ZnGa2S4 (P-42m, No. 111), S_i by r2SCAN with HSE06 band edges => unpaired electrons (charge +2) 0.00, unpaired electrons (charge +1) 1, unpaired electrons (charge 0) 0.00
fergusonite LaNbO4 (C2/c, No. 15), Cl_O, on the 8f position with (x, y, z) = (0.24, 0.47, 0.18) by r2SCAN with HSE06 band edges (remark: further charges may be stable) => unpaired electrons (charge +1) 0.00, unpaired electrons (charge 0) 1
NbRhGe (F-43m, No. 216), Va_Nb by r2SCAN with HSE06 band edges => unpaired electrons (charge +1) 0.00, unpaired electrons (charge 0) 1
CaIn2S4 (Cccm), N on S's site, site 8l at 0.21 0.93 0 by r2SCAN with HSE06 band edges (remark: further charges may be stable) => unpaired electrons (charge +2) 1, unpaired electrons (charge +1) 0.00, unpaired electrons (charge -1) 0.00
Rb2Bi2(SeO3)3F2 (Cm, No. 8), F_O, site at 0.94 0 0.42, multiplicity 2, Wyckoff letter a by r2SCAN with HSE06 band edges (remark: further charges may be stable) => unpaired electrons (charge +1) 0.00, unpaired electrons (charge 0) 1, unpaired electrons (charge -1) 0.00
InTe (R3m), In vacancy, site 3a at 0 0 0.1 by r2SCAN+rVV10 with HSE06 band edges (remark: further charges may be stable) => unpaired electrons (charge -1) 0.00, unpaired electrons (charge -2) 1
YPSe3S (P-1, No. 2), N_Se, Wyckoff 2i, at 0.12 0.53 0.77 in direct coordinates by r2SCAN+rVV10 with HSE06 band edges => unpaired electrons (charge +1) 0.00, unpaired electrons (charge 0) 1, unpaired electrons (charge -1) 0.00
double perovskite Ba2InNbO6, Nb_In by r2SCAN with HSE06 band edges (remark: further charges may be stable) => unpaired electrons (charge +2) 0.00, unpaired electrons (charge +1) 1, unpaired electrons (charge 0) 2, unpaired electrons (charge -1) 3